Simulation summary

With HSE06 (partly with r2SCAN force constants) + T-matrix and Boltzmann transport, we obtain for Li on Si's site in 4H-SiC [P63mc] (4H polytype, quasi-cubic (k) Si site, neutral, 3 unpaired electrons, 1e20 defects/cm³) (remark: the same calculation in r2SCAN missed its lab check; leaves out scattering by the defect's spin or reorientation; the change in the bonds probably reaches beyond the atoms calculated; from a small supercell, whose images affect the defect strongly) an average phonon-defect relaxation rate 1/τ at 2 THz, force-constant change only of 0.74 ns⁻¹, an average phonon-defect relaxation rate 1/τ at 3 THz, force-constant change only of 5.2 ns⁻¹, an average phonon-defect relaxation rate 1/τ at 4 THz, force-constant change only of 120 ns⁻¹, an average phonon-defect relaxation rate 1/τ at 6 THz, force-constant change only of 72 ns⁻¹, an average phonon-defect relaxation rate 1/τ at 8 THz, force-constant change only of 130 ns⁻¹ and an average phonon-defect relaxation rate 1/τ at 12 THz, force-constant change only of 140 ns⁻¹.
Calculations on Zr on B's site in BN [F-43m] (charge +1, no free-carrier scattering, 1e20 defects/cm³) with HSE06 (partly with r2SCAN force constants) + T-matrix and Boltzmann transport (remark: the same calculation in r2SCAN missed its lab check on dopants that give free carriers; the defect's scattering is probably a little low; from a small supercell, whose images affect the defect strongly) yield an average phonon-defect relaxation rate 1/τ at 3 THz, force-constant change only of 1.8 ns⁻¹, an average phonon-defect relaxation rate 1/τ at 4 THz, force-constant change only of 7.1 ns⁻¹, an average phonon-defect relaxation rate 1/τ at 6 THz, force-constant change only of 77 ns⁻¹, an average phonon-defect relaxation rate 1/τ at 8 THz, force-constant change only of 540 ns⁻¹, an average phonon-defect relaxation rate 1/τ at 12 THz, force-constant change only of 200 ns⁻¹ and an average phonon-defect relaxation rate 1/τ at 16 THz, force-constant change only of 140 ns⁻¹.
With r2SCAN + T-matrix and Boltzmann transport, we obtain for a phosphorus atom occupying a gallium lattice site in monoclinic Ga2O3 (q = +2 defects at 1x10^20 cm^-3 on fourfold (tetrahedral) Ga sites, ignoring scattering from mobile carriers) (remark: this method missed its lab check on dopants that give free carriers; the defect's scattering is probably a little low; the longest shear waves are probably too slow) an average phonon-defect relaxation rate 1/τ at 1 THz, force-constant change only of 0.39 ns⁻¹.
Calculations on a silver atom occupying an indium lattice site in cubic In2O3 (C2 site of the In sublattice, no net charge, 1x10^20 defects per cm^3) with PBEsol (partly with r2SCAN force constants) + T-matrix and Boltzmann transport (remark: the same calculation in r2SCAN missed its lab check; the change in the bonds probably reaches beyond the atoms calculated) yield an average phonon-defect relaxation rate 1/τ at 0.5 THz, force-constant change only of 0.016 ns⁻¹, an average phonon-defect relaxation rate 1/τ at 1 THz, force-constant change only of 0.23 ns⁻¹, an average phonon-defect relaxation rate 1/τ at 1.5 THz, force-constant change only of 1.1 ns⁻¹, an average phonon-defect relaxation rate 1/τ at 2 THz, force-constant change only of 4.2 ns⁻¹, an average phonon-defect relaxation rate 1/τ at 3 THz, force-constant change only of 22 ns⁻¹ and an average phonon-defect relaxation rate 1/τ at 4 THz, force-constant change only of 30 ns⁻¹.
Calculations on a zirconium atom occupying an indium lattice site in rhombohedral GaInZnO4 [R3m, no. 160] (ordered host, 1×10²⁰ defects per cm³ in charge state +1, excluding free-carrier scattering) with PBEsol (partly with r2SCAN force constants) + T-matrix and Boltzmann transport (remark: the same calculation in r2SCAN missed its lab check on dopants that give free carriers; the defect's scattering is probably a little low; the change in the bonds probably reaches beyond the atoms calculated; the real, disordered material conducts heat much less well) yield an average phonon-defect relaxation rate 1/τ at 0.5 THz, force-constant change only of 0.0024 ns⁻¹, an average phonon-defect relaxation rate 1/τ at 1 THz, force-constant change only of 0.037 ns⁻¹, an average phonon-defect relaxation rate 1/τ at 1.5 THz, force-constant change only of 0.22 ns⁻¹, an average phonon-defect relaxation rate 1/τ at 2 THz, force-constant change only of 1.4 ns⁻¹, an average phonon-defect relaxation rate 1/τ at 3 THz, force-constant change only of 15 ns⁻¹ and an average phonon-defect relaxation rate 1/τ at 4 THz, force-constant change only of 36 ns⁻¹.
With r2SCAN + T-matrix and Boltzmann transport, we obtain for a hydrogen atom occupying a nitrogen lattice site in 2H-AlN (off-site H (H_i-vacancy-like), q = -1, spin moment 1 μ_B per defect, n_def = 1×10²⁰ cm⁻³, carrier scattering not included) (remark: this method missed its lab check on dopants that give free carriers; the defect's scattering is probably a little low; leaves out scattering by the defect's spin or reorientation; the change in the bonds probably reaches beyond the atoms calculated) an average phonon-defect relaxation rate 1/τ at 2 THz, force-constant change only of 11 ns⁻¹, an average phonon-defect relaxation rate 1/τ at 3 THz, force-constant change only of 300 ns⁻¹, an average phonon-defect relaxation rate 1/τ at 4 THz, force-constant change only of 200 ns⁻¹, an average phonon-defect relaxation rate 1/τ at 6 THz, force-constant change only of 160 ns⁻¹, an average phonon-defect relaxation rate 1/τ at 8 THz, force-constant change only of 110 ns⁻¹ and an average phonon-defect relaxation rate 1/τ at 12 THz, force-constant change only of 150 ns⁻¹.
Calculations on interstitial O in zinc-blende AlP [F-43m] (charge -2, no free-carrier scattering, 1e20 defects/cm³) with PBEsol (partly with r2SCAN force constants) + T-matrix and Boltzmann transport (remark: the same calculation in r2SCAN missed its lab check on dopants that give free carriers; the defect's scattering is probably a little low) yield an average phonon-defect relaxation rate 1/τ at 1 THz, force-constant change only of 0.27 ns⁻¹, an average phonon-defect relaxation rate 1/τ at 1.5 THz, force-constant change only of 1.6 ns⁻¹, an average phonon-defect relaxation rate 1/τ at 2 THz, force-constant change only of 5.6 ns⁻¹, an average phonon-defect relaxation rate 1/τ at 3 THz, force-constant change only of 60 ns⁻¹, an average phonon-defect relaxation rate 1/τ at 4 THz, force-constant change only of 120 ns⁻¹ and an average phonon-defect relaxation rate 1/τ at 6 THz, force-constant change only of 110 ns⁻¹.
Calculations on N on As's site in cubic BAs [F-43m] (neutral, 1e20 defects/cm³) with r2SCAN + T-matrix and Boltzmann transport (remark: this method missed its lab check) yield an average phonon-defect relaxation rate 1/τ at 1.5 THz, force-constant change only of 0.028 ns⁻¹, an average phonon-defect relaxation rate 1/τ at 2 THz, force-constant change only of 0.089 ns⁻¹, an average phonon-defect relaxation rate 1/τ at 3 THz, force-constant change only of 0.63 ns⁻¹, an average phonon-defect relaxation rate 1/τ at 4 THz, force-constant change only of 3.3 ns⁻¹, an average phonon-defect relaxation rate 1/τ at 6 THz, force-constant change only of 32 ns⁻¹ and an average phonon-defect relaxation rate 1/τ at 8 THz, force-constant change only of 76 ns⁻¹.
Calculations on a boron substitutional in cubic diamond (C) (charge state q = 0, spin S = 1/2, defect density 1×10²⁰ cm⁻³) with r2SCAN + T-matrix and Boltzmann transport (remark: this method missed its lab check; leaves out scattering by the defect's spin or reorientation; the change in the bonds probably reaches beyond the atoms calculated; rough, as its electronic state depends on the k-points; the force constants are rough; sensitive to a small gap between the defect's levels) yield an average phonon-defect relaxation rate 1/τ at 4 THz, force-constant change only of 0.18 ns⁻¹, an average phonon-defect relaxation rate 1/τ at 6 THz, force-constant change only of 0.82 ns⁻¹, an average phonon-defect relaxation rate 1/τ at 8 THz, force-constant change only of 2.4 ns⁻¹, an average phonon-defect relaxation rate 1/τ at 12 THz, force-constant change only of 11 ns⁻¹, an average phonon-defect relaxation rate 1/τ at 16 THz, force-constant change only of 60 ns⁻¹ and an average phonon-defect relaxation rate 1/τ at 24 THz, force-constant change only of 49 ns⁻¹.
Calculations on a bismuth atom occupying an arsenic lattice site in zinc blende GaAs (N_defect = 1E+20 cm-3, zero defect charge) with HSE06 (partly with r2SCAN force constants) + T-matrix and Boltzmann transport (remark: the same calculation in r2SCAN missed its lab check) yield an average phonon-defect relaxation rate 1/τ at 0.5 THz, force-constant change only of 0.0038 ns⁻¹, an average phonon-defect relaxation rate 1/τ at 1 THz, force-constant change only of 0.077 ns⁻¹, an average phonon-defect relaxation rate 1/τ at 1.5 THz, force-constant change only of 0.76 ns⁻¹, an average phonon-defect relaxation rate 1/τ at 2 THz, force-constant change only of 17 ns⁻¹, an average phonon-defect relaxation rate 1/τ at 3 THz, force-constant change only of 21 ns⁻¹ and an average phonon-defect relaxation rate 1/τ at 4 THz, force-constant change only of 0.49 ns⁻¹.
With r2SCAN + T-matrix and Boltzmann transport, we obtain for the phosphorus interstitial in corundum (Al2O3) (q = +3, defect density 1×10²⁰ cm⁻³, without phonon-carrier scattering) (remark: this method missed its lab check on dopants that give free carriers; the defect's scattering is probably a little low) an average phonon-defect relaxation rate 1/τ at 2 THz, force-constant change only of 1.5 ns⁻¹, an average phonon-defect relaxation rate 1/τ at 3 THz, force-constant change only of 8.8 ns⁻¹, an average phonon-defect relaxation rate 1/τ at 4 THz, force-constant change only of 37 ns⁻¹, an average phonon-defect relaxation rate 1/τ at 6 THz, force-constant change only of 330 ns⁻¹, an average phonon-defect relaxation rate 1/τ at 8 THz, force-constant change only of 310 ns⁻¹ and an average phonon-defect relaxation rate 1/τ at 12 THz, force-constant change only of 280 ns⁻¹.
Calculations on an oxygen atom occupying a nitrogen lattice site in beta-Si3N4 (N site at Wyckoff 2c (3-fold axis), q = -1, without phonon–carrier scattering, defect density 1e20 cm⁻³) with r2SCAN + T-matrix and Boltzmann transport (remark: this method missed its lab check on dopants that give free carriers; the defect's scattering is probably a little low; this method makes the pure crystal's conductivity far too high) yield an average phonon-defect relaxation rate 1/τ at 2 THz, force-constant change only of 0.44 ns⁻¹, an average phonon-defect relaxation rate 1/τ at 3 THz, force-constant change only of 6.5 ns⁻¹, an average phonon-defect relaxation rate 1/τ at 4 THz, force-constant change only of 8.2 ns⁻¹, an average phonon-defect relaxation rate 1/τ at 6 THz, force-constant change only of 130 ns⁻¹, an average phonon-defect relaxation rate 1/τ at 8 THz, force-constant change only of 130 ns⁻¹ and an average phonon-defect relaxation rate 1/τ at 12 THz, force-constant change only of 140 ns⁻¹.
Calculations on an erbium substitutional in diamond cubic Si [Fd-3m, no. 227] (1E20 defects/cm3 of charge -1, Er relaxes away from the ideal site, phonon scattering by carriers not included) with r2SCAN + T-matrix and Boltzmann transport (remark: this method missed its lab check on dopants that give free carriers; rough, as an atom is too loosely held to be harmonic) yield an average phonon-defect relaxation rate 1/τ at 1 THz, force-constant change only of 1.2 ns⁻¹, an average phonon-defect relaxation rate 1/τ at 1.5 THz, force-constant change only of 20 ns⁻¹, an average phonon-defect relaxation rate 1/τ at 2 THz, force-constant change only of 330 ns⁻¹, an average phonon-defect relaxation rate 1/τ at 3 THz, force-constant change only of 100 ns⁻¹, an average phonon-defect relaxation rate 1/τ at 4 THz, force-constant change only of 200 ns⁻¹ and an average phonon-defect relaxation rate 1/τ at 6 THz, force-constant change only of 150 ns⁻¹.
Calculations on a ruthenium atom occupying a boron lattice site in c-BP (q = +1, defect density 1×10²⁰ cm⁻³, without phonon-carrier scattering) with HSE06 (partly with r2SCAN force constants) + T-matrix and Boltzmann transport (remark: the same calculation in r2SCAN missed its lab check on dopants that give free carriers; from a small supercell, whose images affect the defect strongly) yield an average phonon-defect relaxation rate 1/τ at 1.5 THz, force-constant change only of 0.029 ns⁻¹, an average phonon-defect relaxation rate 1/τ at 2 THz, force-constant change only of 0.093 ns⁻¹, an average phonon-defect relaxation rate 1/τ at 3 THz, force-constant change only of 0.50 ns⁻¹, an average phonon-defect relaxation rate 1/τ at 4 THz, force-constant change only of 1.8 ns⁻¹, an average phonon-defect relaxation rate 1/τ at 6 THz, force-constant change only of 76 ns⁻¹ and an average phonon-defect relaxation rate 1/τ at 8 THz, force-constant change only of 120 ns⁻¹.
With HSE06 (partly with r2SCAN force constants) + T-matrix and Boltzmann transport, we obtain for the oxygen interstitial in wurtzite GaN (q = -2, defect density 1×10²⁰ cm⁻³, without phonon-carrier scattering) (remark: the same calculation in r2SCAN missed its lab check on dopants that give free carriers; the defect's scattering is probably a little low) an average phonon-defect relaxation rate 1/τ at 1 THz, force-constant change only of 0.23 ns⁻¹, an average phonon-defect relaxation rate 1/τ at 1.5 THz, force-constant change only of 1.2 ns⁻¹, an average phonon-defect relaxation rate 1/τ at 2 THz, force-constant change only of 4.1 ns⁻¹, an average phonon-defect relaxation rate 1/τ at 3 THz, force-constant change only of 34 ns⁻¹, an average phonon-defect relaxation rate 1/τ at 4 THz, force-constant change only of 92 ns⁻¹ and an average phonon-defect relaxation rate 1/τ at 6 THz, force-constant change only of 74 ns⁻¹.
Calculations on P on Sb's site in zinc-blende GaSb [F-43m] (neutral, 1e20 defects/cm³) with PBEsol (partly with r2SCAN force constants) + T-matrix and Boltzmann transport (remark: the same calculation in r2SCAN missed its lab check; the host's gap nearly or wholly closes in this functional) yield an average phonon-defect relaxation rate 1/τ at 0.5 THz, force-constant change only of 0.0094 ns⁻¹, an average phonon-defect relaxation rate 1/τ at 1 THz, force-constant change only of 0.34 ns⁻¹, an average phonon-defect relaxation rate 1/τ at 1.5 THz, force-constant change only of 12 ns⁻¹, an average phonon-defect relaxation rate 1/τ at 2 THz, force-constant change only of 24 ns⁻¹ and an average phonon-defect relaxation rate 1/τ at 3 THz, force-constant change only of 0.76 ns⁻¹.